| Formula | Space group | Case | Functional | Remark | Result |
|---|---|---|---|---|---|
| In3KP2Te2 | P-4m2, No. 115 | - | PBEsol | - | volumetric mass density 4.434 g/cm³; average nearest-neighbour interatomic distance 2.713 Å; length of lattice vector a 4.291 Å; lattice constant c 14.25 Å; K-site bond length averaged over the 4 nearest neighbours 3.342 Å |
| SnMg2SiN4 | I-42m, No. 121 | under 1.5 GPa | EV93 | - | hole effective mass (harmonic mean over directions) 1.453 m₀ |
| Cd2Mg2Se3Te | P3m1 | - | PET-MAD-S 1.6 (machine-learned potential) | - | lowest zone-center optical phonon frequency (negative if imaginary) 29.60 cm-1 |
| Ti3Pt3Ge2Si | Imm2 | +0.8% biaxial strain in the (001) plane | r2SCAN | - | average volume per atom 17.4 A^3/atom |
| SnNiAu2 | R3m, No. 160 | - | MS0 | - | near-Fermi-level density of states (DOS, window half-width ≈ 0.2 eV) 0.553 states/eV per atom; Fermi-surface average of vF 6.202 10⁵ m/s |
| AlN | Fm-3m, No. 225 | +0.75% uniaxial deformation along [001] | MN12-L | - | hole effective mass (harmonic mean over directions) 0.681 m₀ |
| Al2Rh3Ni3 | Pmmm, No. 47 | - | LDA | - | computed band gap Eg 0.00 eV |
| Y8Te3 | R-3m, No. 166 | under 2 GPa | r2SCAN | - | ΔV/V0 -4.058 % |
| InSc4YN6 | P3m1, No. 156 | - | optB88-vdW | - | electron effective mass 0.35 m₀ |
| Zn6SSe2Te3 | Pmm2, No. 25 | - | PBEsol | - | volumetric mass density 5.453 g/cm³; average nearest-neighbour interatomic distance 2.465 Å; length of lattice vector a 4.119 Å; cell parameter along the b axis 12.35 Å; lattice constant c 5.774 Å; Zn-site bond length averaged over the 4 nearest neighbours 2.518 Å |
| HgLi3Ir8Ge4 | I4/mmm, No. 139 | - | HSE06 | - | computed band gap Eg 0.00 eV |
| Pb3Cd3S2Se4 | P3m1, No. 156 | - | N12 | - | computed band gap Eg 1.17 eV |
| LuSF | R-3m, No. 166 | - | TASK | - | hole effective mass (harmonic mean over directions) 0.625 m₀ |
| ZnNiC6N6 | Fm-3m, No. 225 | - | PBEsol | - | length of lattice vector a 10.25 Å; volumetric mass density 1.729 g/cm³; average nearest-neighbour interatomic distance 1.280 Å |
| PbAg4 | R-3m, No. 166 | - | MACE-MPA-0 (machine-learned potential) | - | formation enthalpy 0.11 eV/atom |
| C8H32B6CrO2 | P2_1/c, No. 14 | under 6 GPa | TASK | not the ground state; doubtful: the run may have ended in a false, metastable or unconverged electronic or spin state | hole effective mass (harmonic mean over directions) 8.148 m₀; maximum local spin moment 2.106 μB |
| Bi2La | Cmce, No. 64 | - | r2SCAN | doubtful: it includes the strain energy of another functional's geometry | E − E(Cmcm) -7.59 meV/atom |
| PtTi3S8 | R-3m, No. 166 | under 4.5 GPa | r²SCAN+D3(BJ) | - | average volume per atom 17.9 A^3/atom |
| AuBiOSe | P4/nmm | - | PBEsol | - | formation enthalpy -0.58 eV/atom |
| Ta4Ga3Al | Pmm2 | +1.5% uniaxial strain along [001] | r2SCAN | - | length of lattice vector a 3.445 Å; cell parameter along the b axis 3.762 Å; lattice constant c 10.09 Å; volumetric mass density 12.19 g/cm³; average nearest-neighbour interatomic distance 2.537 Å; shortest bond length from Ga to its first coordination sphere 2.426 Å |
| Pd8Pt4TiZr3 | I4/mmm, No. 139 | - | r²SCAN+SOC | doubtful: it includes the strain energy of another functional's geometry | formation enthalpy -0.89 eV/atom |
| 3R-TaS2 | R3m, No. 160 | +0.5% biaxial strain parallel to (0001) | rev-vdW-DF2 | - | near-Fermi-level density of states (DOS, window half-width ≈ 0.2 eV) 0.793 states/eV per atom; Fermi-surface average of vF 2.567 10⁵ m/s; energy difference ΔE with respect to the unstrained lattice 0.726 meV/atom; average in-plane stress (σxx + σyy)/2 (tensile > 0) 1.287 GPa |
| LuGe3 | Cmcm, No. 63 | using the TiGe3 cell parameters | PBEsol | - | θD from elastic constants 367.2 K |
| Ce3Pt4Ge2Si2 | Immm | at 4.5 GPa | HSE06 | doubtful: the cells may be in different spin or electronic states, so their differences needn't come from the stated change | net magnetization 0.29 Bohr magnetons per atom |